Calculated properties

formula, space group, method, remark, volume [Å³/atom]
NiCr₂Se₄, "Fd3̄m, No. 227", PBE, doubtful, 19.5